crystal & symmetry & case & method & shortest interatomic distance d(Ti–Al) at the highest stress for pairs that were neighbours before straining [Å] & length of the longest original Ti–Al bond at the stress maximum [Å] & shortest interatomic distance d(Ti–C) at the highest stress for pairs that were neighbours before straining [Å] & length of the longest original Ti–C bond at the stress maximum [Å] & shortest Al–Al bond length at peak stress among bonds present in the unstrained crystal [Å] & d_max(Al–Al) at peak stress over the neighbour pairs of the undeformed lattice [Å] \\
\hline
AlCTi2 & P63/mmc & MAX phase, uniaxial tension along [0001], all other stress components relaxed & DFT-r2SCAN & 3.43 & 3.43 & 2.12 & 2.12 & 2.98 & 2.98 \\